DFT results

formula & system & theory & remark & result \\
\hline
α-cristobalite SiO2(101) with 4.9 single silanols per nm² & band of the Si-O stretch of OH bonded to Si (mixed with the motion of the slab's own bonds; 2 modes per cell) at the reacting site before the step O-HfCl3* + NH3 → O-HfCl2(NH2)* + HCl (earlier: HfCl4 binds at O-H and loses Cl as HCl), 1.6 nm² cell & rev-vdW-DF2 & - & average interatomic distance in the bonds that stretch 1.629 Å \\
amorphous ZrO2 between TiN(001) electrodes with 5.2 more O per nm² & N atom (bonded to 1 N at 1.41 Å and 4 Ti at 2.02 to 2.26 Å; 2.7 Å from the defect's centre; in the electrode's outer plane) at interstitial O (2.3 Å into the electrode from the electrode's outer plane) in a stack & r²SCAN ΔSCF & atoms' shifts narrowly missed their lab check; one small model of the interface; includes a wider rearrangement of the stack; atoms move off their sites & N 1s BE (vs. EF, calibrated to one measured line) 397.96 eV; EB(N 1s) − mean EB(N 1s, defect-free electrode interior) 0.68 eV \\